Computed values

| Compound | Space group | System | Theory | Remark | Surface energy σ [J/m2] |
|---|---|---|---|---|---|
| N-wollastonite (YSiO2N) | C2/c | (10-1)-oriented surface | r²SCAN | - | 1.20 |
| triclinic Mg16Sb8N23F (101) surface | P1 | - | r²SCAN | may be polar | 1.46 |
| rhombohedral Lu2ZrWRu4 (0001) surface | R-3m | - | r²SCAN | - | 2.28 |
| monoclinic Sc2HfO5 (10-1) surface | C2/c | - | r²SCAN | - | 1.30 |
| tetragonal PtCr2O6 (210) surface | P42/mnm | - | r²SCAN | - | 1.52 |
| tetragonal VMnP (111) surface | P4/nmm | - | r2SCAN+rVV10 | - | 1.92 |
| monoclinic AgBi2Te4 (201) surface | C2/m | - | r2SCAN+rVV10 | - | 0.31 |
| rhombohedral SrCaTeSe (10-17) surface | R3m | - | r2SCAN+rVV10 | - | 0.71 |
| tetragonal NaCa12BiSn4Te18 (110) surface | P4/mmm | - | r²SCAN | - | 0.30 |
| orthorhombic CaNiAs2 (101) surface | Cmcm | nonmagnetic calculation | r²SCAN | - | 0.70 |
| hexagonal LaPdSb (10-12) surface | P63mc | - | r²SCAN | - | 0.87 |
| CsSc2Si2Te2 | P-3m1 | (01-12) surface | r²SCAN | - | 0.30 |
| triclinic Zn7Ge(SH)8Cl8 (100) surface | P1 | - | r²SCAN | perhaps lowered by a distortion | 0.22 |
| hexagonal W2AlC (0001) surface | P63/mmc | - | r²SCAN | - | 1.93 |
| Li4Zn5Ga2SiAs8 | P-42m | (110) surface | r²SCAN | - | 0.59 |
| orthorhombic K2BaAu4 (001) surface | Immm | - | r²SCAN | - | 0.15 |
| orthorhombic GeS2 (100) surface | Ibam | - | r²SCAN | - | 0.04 |
| tetragonal NaTaPd6 (100) surface | P4/mmm | - | r²SCAN | - | 1.26 |
| orthorhombic LaNbO3 (110) surface | Pnma | - | r²SCAN | perhaps lowered by a distortion | 1.02 |
| cubic Mg6TiO8 (311) surface | Fm-3m | - | r²SCAN | may be polar | 2.04 |
| cubic Nb3Ni6Al2 (310) surface | Im-3m | nonmagnetic calculation | r²SCAN | - | 2.56 |
| K2Pt2V2OS7 | Pmn21 | (201) surface | r2SCAN+rVV10 | perhaps lowered by a distortion | 0.45 |
| LaAl3C3 | P63mc | (10-11) surface | r²SCAN | may be polar | 1.50 |
| rhombohedral InGaTe2 (21-31) surface | R3m | - | r2SCAN+rVV10 | perhaps lowered by a distortion | 0.28 |
| tetragonal Tm2InSi2 (201) surface | P4/mbm | - | r²SCAN | - | 1.05 |
| Li2MgZnAs2 | I-42d | (110) surface | r²SCAN | - | 0.65 |
| trigonal W31N48 (0001) surface | P-31m | - | r²SCAN | - | 1.82 |
| half-Heusler NbRuSb | F-43m | (111) surface | r²SCAN | may be polar | 1.98 |
| cubic Ni10Pd6B (111) surface | Im-3m | - | r²SCAN | - | 1.74 |
| Na2HfO3 | C2/m | (10-1) surface | r²SCAN | - | 0.86 |
| Zr4Pt5Sn4 | P-43m | (221) surface | r²SCAN | - | 1.53 |
| Hf6C2N5 | C2/m | (001) surface | r²SCAN | - | 0.38 |